First-principles data

Calculations on N at an interstitial site of the Σ5(210)[001] STGB in Al3Sc (L12 structure) (0.89 solute atoms/nm²) with RPBE (remark: not checked against measurements) yield a lowest segregation energy relative to the same kind of site in bulk Al3Sc (negative if bound) of -0.70 eV.